the aqueous oxidation of the Si-H bond of SiH(SiH3)(OH)-H (a cluster model of silicon) by H2O2, 3 further explicit waters, etchant at 1 mol/L, multistep oxidation | ωB97M-V/C-PCM//B3LYP-D4 (remark: this method missed its lab check) | ΔG of the reactant complex vs. separated reactants (25 °C) 23.4 kJ/mol | Gibbs energy of the addition intermediate at 25 °C measured from the isolated reactants 79.4 kJ/mol | Gibbs free energy of TS2 (H–O formation, Si–H and O–O cleavage, H transfer) relative to the separated reactants at 25 °C 129.2 kJ/mol | ΔGPC relative to isolated reactants (T = 25 °C) -426.5 kJ/mol
hexagonal lanthanum sesquioxide, nitrogen-vacancy pair (N_O–V_O), charge 0, spin 1/2, on the O site with 6 La at a mean 2.73 Å and the O site with 4 La at a mean 2.39 Å, about Cs symmetry, nucleus: La with 7 O at 2.35 to 2.75 Å, 3.82 Å from the atom with the most spin, mean of 2 alike | HSE06 (remark: the isotropic part lacks core polarization) | ¹³⁹La isotropic hyperfine coupling constant 11.3 MHz | axial component T of the ¹³⁹La A-tensor (A∥ = a_iso + 2T) 0.18 MHz
Ir (iridium) (Fm-3m), (111) cleavage through a layer of substitutional P on Ir sites, phosphorus sheet concentration 3.91/nm², equivalent to 1 in every 4 primitive planar cells, neutral supercell, to be split at an interlayer distance of 2.22 Å, P in the still intact crystal | r2SCAN | P Bader charge 0.30 e | shortest phosphorus-iridium distance 2.317 Å | expansion perpendicular to the sheet 0.03 Å
α-AlF3(01-12) with one added AlF3 unit, added Al atom (originally bonded to 5 F) carrying 1 DME (DME = 1,2-dimethoxyethane), 1.92 nm² cell | r2SCAN+rVV10 (remark: a state may be metastable) | Bader partial charge on the aluminum atom 2.63 e | combined Bader charge of the ligands 0.09 e | outward relaxation of the Al atom 0.65 Å | minimum bond length of the Al atom to the surface 1.78 Å | Nb(Al–surface), remaining 2
SiCl4 on Ni/Si-terminated NiSi(111) with preadsorbed Cp (1.9 nm⁻²), slab cell with a surface area of 1.54 nm² | rev-vdW-DF2 | adsorbate net charge from Bader charge analysis -0.05 e | ΔWF on adsorption 0.17 eV | upper end of the adsorbate's harmonic vibrational spectrum 587 1/cm
reaction Si3H8* → SiH3SiH2* + SiH3* on Si-terminated TaSi2(10-12) whose surface already holds 7.9 CH3 per nm², slab cell with a surface area of 1.53 nm² | harmonic transition-state theory on r2SCAN+rVV10//rev-vdW-DF2 (remark: the same calculation in rev-vdW-DF2 missed its lab check on clean surfaces' barriers; the surface itself rearranges; the layer rearranges into a lower form than its reference; an adsorbed state may be short-lived; it may split as it lands; the layer has a lower arrangement that the search missed; counts from the reactant's rearranged layer; the top may be too high, as its layer is in a higher form than the reactant's; further bonds break past the saddle) | 200 °C forward rate constant, log10(k/s⁻¹) -1.1 | 300 °C forward rate constant, log10(k/s⁻¹) 0.8 | 400 °C forward rate constant, log10(k/s⁻¹) 2.2
alpha-Al2O3 (R-3c), interstitial Al, net spin 1 μB at charge 0 and 0 μB at charge -1, in a metastable form at charge -1 | r2SCAN (remark: the carrier changes its orbital on the way; from an extrapolated curve; such barriers missed their lab check, and real ones can be far lower) | electron capture barrier from Marcus theory (initial charge state 0) 0.20 eV
rupture of the Si–N linkage of Si(NH2)2(OH)–NHSiH3 (a molecular model of silicon nitride) on reaction with the F⁻ ion in water, 4 added explicit waters, c(etchant) = 1 mol/L, associative path instead of the lowest path located | r2SCAN-D4/SMD//B3LYP-D4 (remark: this method missed its lab check; ωB97M-V's Si-N barriers are far below those from measured etch rates) | Gibbs energy of activation at 25 °C taken as the largest increase from the reactants or any preceding minimum 65.7 kJ/mol